Compound  Symmetry  System  Theory  Remark  Result  experiment
(100)-oriented MgAl2GeN4 surface  #121  11.3 Å thick film  r²SCAN+SOC  doubtful: it includes the strain energy of another functional's geometry  surface energy 3.83 J/m²  -
(110)-oriented Bi2Ti2O7 surface  #12  5.6 Å thick film  PBEsol  -  surface energy 0.71 J/m²  -
MoPtNi2  #119  -  BEEF-vdW  -  density of states within about 0.2 eV of the Fermi level 0.808 states/eV per atom; mean Fermi velocity 2.989 10⁵ m/s  -
CoIn6  #123  neutral V_In defect (site 2 of 3), supercell size: 28 atoms, chemical potential limit: In-rich  r²SCAN+rVV10  -  defect formation energy 0.25 eV  -
Al2O3  #14  -  HISS  -  calculated widest gap near the Fermi level 7.513 eV; calculated gap between filled and empty levels 7.513 eV  Al2O3 (sapphire, R-3c): band gap = 9.0 eV (300 K)
ScZr3Zn8  #156  neutral V_Zr defect (next to 1 Sc, 12 Zn and 3 Zr), 36-atom simulation cell  r²SCAN+D3(BJ)  -  density of states within about 0.4 eV of the Fermi level 0.807 states/eV per atom  -
Ni2CuAl3  #11  neutral Al_Ni defect (site 1 of 2), 24-atom simulation cell  r2SCAN  -  mean outward shift of the defect site's first shell of neighbours 0.103 Å; largest shift of a host atom 0.150 Å  -
Cd2ZnSSe2  Cmc21  (110) surface, 6.2 Å film  HISS  doubtful: it includes the strain energy of another functional's geometry  surface energy 0.64 J/m²  -